We ran HISS on near-interfacial V_O defect with one S atom added, a-SiO$_2$ on a-InGaZnO$_4$, model #2 (6.6 Å deep in a-InGaZnO$_4$, measured from interface 1) (remark: one site in one model; a nearby site is lower; a lower state of another sort isn't counted; a lower structure may be missing; not checked against measurements) and found that its energy released on binding a free S atom, with the defect in charge state +2 both before and after is 3.84 eV, its energy required to remove the S atom to a free atom, with the Fermi level at the VBM of amorphous InGaZnO$_4$ is 3.84 eV and its E$_b$(S) at E$_F$ = midgap of a-InGaZnO$_4$ (vs. free S atom, E$_b$ > 0 means bound) is 3.84 eV.